Crystal; Case; Theory; Remark; Work function Φ [eV]
SnTiTe4; 2D form; PBE+SOC; -; 5.0
Ta2Nb2SSe7; sheet; PBE; doubtful; 4.9
NbSe2; sheet; MS2; -; 5.7
Mo2TiS6; 2D form, at the lattice parameters of TiSn2S6; PBEsol; -; 6.0
ferrous bromide; 2D form, under an in-plane biaxial strain of +2%; r²SCAN; -; 5.4
VFeSe2Te2; 2D form, at the lattice parameters of FeVS2Te2; PBEsol; doubtful; 4.1
niobium disulphide; 2D form; PBE; -; 6.0
GeSSe; 2D form; PBE+SOC; -; 5.6